Simulation summary

PET-MAD-S 1.6 (machine-learned potential) run on Al2ScInN4 in R-3m finished: softest optical mode frequency at q = 0 (negative if unstable) = 124.4 1/cm, average lattice thermal conductivity at 300 K = 11.70 W m-1 K-1, phonon thermal conductivity κ_ph in the plane normal to c at 300 K = 12.82 W m-1 K-1, κ_L,c(300 K) = 9.449 W m-1 K-1, average lattice thermal conductivity of the isotopically pure crystal at 300 K = 11.71 W m-1 K-1
PBEsol run on CHf2N2Ti in P-3m1 finished: softest optical mode frequency at q = 0 (negative if unstable) = 119.3 1/cm, phonon contribution to the basal-plane electrical resistivity at 300 K = 23.32 uOhm cm, c-axis resistivity due to electron-phonon scattering at 300 K = 21.15 uOhm cm, total EPC strength λ = 0.674, electron mean free path at 300 K = 5.031 nm